DFT results

As measured, unstrained FePt3 (disordered, Fm-3m) has a saturation moment per atom of 1 μB (disordered by plastic deformation, 24.9 at.% Fe). HSE06 hybrid DFT gives isoferroplatinum (FePt3) (uniaxially strained by -1.5% along [110]) (remark: not the ground state) a magnetic moment per atom of 1.3 Bohr magnetons per atom.
DFT-LDA gives cubic CmNi2 (space group Fd-3m, #227) (remark: not the ground state) a magnetic moment per atom of 2.3 Bohr magnetons per atom.
HSE12 gives orthorhombic Fe6CoNi2Si3 (space group Imm2, #44) a magnetic moment per atom of 1.4 Bohr magnetons per atom.
DFT (PBEsol) gives cubic Sc2IrCo (space group Fm-3m, #225) a magnetic moment per atom of 0.1 Bohr magnetons per atom.